Calculated properties

Ga_As near the Al2O3/As-terminated GaAs(001) interface, 6.5 Å into the GaAs from interface 2, the lower As-terminated (001) face of GaAs against Al2O3, at a site bonded to 4 Ga by TASK (remark: one site in one model; not converged with the cell's size; the same calculation in HSE06 missed its lab check) => thermodynamic charge transition level ε(0/-1) referenced to the GaAs valence band maximum 0.31 eV
near-interface As vacancy in HfO2/GaAs(110), 7.1 Å into the GaAs from interface 1, the upper (110) face of GaAs against HfO2, at a site bonded to 4 Ga by HSE06 (remark: one site in one model; the defect moves or rebonds away from this site; this method missed its lab check) => thermodynamic charge transition level ε(-1/-3) referenced to the GaAs valence band maximum 1.01 eV, energy from the -1/-3 defect transition level up to the GaAs CBM 0.24 eV, (-1/-3) charge transition level above the VBM of amorphous HfO2 4.41 eV, E_CBM(a-HfO2) − ε(-1/-3) 1.14 eV